Computed values

According to LDA, monoclinic GaB3As2BiSb in Cm (remark: doubtful: it includes the strain energy of another functional's geometry) has an E_f of 0.45 eV per atom.